Calculated properties

F-43m CdS(110) on Cmme Pb2OClF(010), fit 3 by r2SCAN+rVV10 with HSE06 band edges => VBO (CdS relative to Pb₂OClF) 0.892 eV, CBO (CdS relative to Pb₂OClF) -0.334 eV
Sb3Pd on amorphous HfSiO4 by r2SCAN with HSE06 band edges (remark: a learned potential made the glass; doubtful) => E_F − E_v at the interface 4.17 eV
wurtzite-kesterite Ag₂ZnSiS₄(010) with a hexagonal WN(0001) overlayer by r2SCAN+rVV10 => minimum atom–atom distance between film and substrate 2.33 angstrom, interface dipole potential 0.762 eV
half-Heusler DyNiSb(100) with a monoclinic La₂SiO₅(010) overlayer by r2SCAN+rVV10 => work of interfacial separation 0.985 J m-2, minimum atom–atom distance between film and substrate 1.91 angstrom, interface dipole potential -1.05 eV
Pd₂Si on ZnTe(001) by r2SCAN with HSE06 band edges (remark: this method failed a lab check: a barrier's change between two contacts on one III–V crystal; this method failed a lab check: a barrier's change between two nitrides or other such compounds on Si or Ge) => E_c − E_F at the interface 1.09 eV, E_F − E_v at the interface 0.865 eV
tetragonal Ba₂SnO₄(001)/tetragonal CaHI(001) heterointerface, coincidence cell 2 by r2SCAN+rVV10 with HSE06 band edges => VBO (Ba₂SnO₄ relative to CaHI) 1.62 eV, CBO (Ba₂SnO₄ relative to CaHI) 2.12 eV
SrTiO3/PbSnO3 on BaTiO3(001) by a dielectric-dependent hybrid+SOC => VBO (SrTiO₃ relative to PbSnO₃) -0.192 eV, calculated bandgap of SrTiO₃ 3.37 eV, calculated bandgap of PbSnO₃ 3.18 eV
1L-Sb₂Te₂Se/1L-Bi₂Te₂Se by r2SCAN+rVV10 with HSE06 band edges (remark: this method failed a lab check: barrier for holes) => VBO (Bi₂Te₂Se relative to Sb₂Te₂Se) -0.457 eV
Fm-3m Au(110) on R-3m NaInSe2(01-12), fit 3 by r2SCAN+rVV10 with HSE06 band edges (remark: this method failed a lab check: a barrier's change between two metals on one substrate) => E_c − E_F at the interface 0.308 eV, E_F − E_v at the interface 1.47 eV
matlockite-type NdOCl(001)/TiO₂(100) (P4₂/mnm) heterointerface by r2SCAN+rVV10 with HSE06 band edges (remark: 4f levels left out) => VBO (NdOCl relative to TiO₂) 0.440 eV, CBO (NdOCl relative to TiO₂) 3.00 eV
1L-HfNBr/1L-In2Se3-tet by HSE06 with r2SCAN's spin-orbit shift => calculated bandgap of In₂Se₃-tet 1.50 eV, calculated bandgap of HfNBr 2.97 eV
Ta on In2AsP(110) by r2SCAN => interface energy E_int -0.147 J m-2
R-3m KPrTe2(10-14) on P42/mnm SnO2(100) by r2SCAN+rVV10 => work of interfacial separation 1.01 J m-2, minimum atom–atom distance between film and substrate 2.36 angstrom, interface dipole potential -1.33 eV
In(101) on TiO2-ended BaTiO3(001) (cubic perovskite structure) by r2SCAN+rVV10 (remark: this method failed a lab check: a work of adhesion's change between two substrates) => work of separation (WoS) 0.870 J m-2, min(W_sep, 2γ_metal) 0.866 J m-2
amorphous B1O1.09N0.27 on GaN by r2SCAN with hybrid band edges (remark: a learned potential made the glass; this method failed a lab check: barrier for electrons) => conduction band discontinuity (barrier for electrons) 4.27 eV
cubic Mg₃NF₃(100) with a B3 AlSb(110) overlayer by r2SCAN+rVV10 => work of interfacial separation 0.742 J m-2, minimum atom–atom distance between film and substrate 1.97 angstrom, interface dipole potential 2.06 eV